| crystal | symmetry | case | method | average DOS within approximately ±0.2 eV of the Fermi level [states/eV per atom] |
|---|---|---|---|---|
| PdNi₃GeSi | P2₁/m, #11 | (010) surface plane, 5.6 Å film | LDA | 0.596 |